{"compound": "WMo7N8", "space_group": "P-6m2, no. 187", "system": "biaxial ε∥ = +0.8%, (0001) plane", "method": "GGA-PBE", "lattice constant a [Å]": 2.882, "lattice constant c [Å]": 22.73, "density [g/cm³]": 9.826, "mean distance to the nearest neighbour [Å]": 2.167, "shortest distance from W to its first shell of neighbours [Å]": 2.144, "longest distance from W to its first shell of neighbours [Å]": 2.144}
{"compound": "BaPbTi2O6", "space_group": "Pmm2, no. 25", "method": "GGA-PBEsol", "lattice constant a [Å]": 3.932, "lattice constant b [Å]": 7.850, "lattice constant c [Å]": 4.100, "density [g/cm³]": 7.035, "mean distance to the nearest neighbour [Å]": 2.043, "shortest distance from Ba to its first shell of neighbours [Å]": 2.760}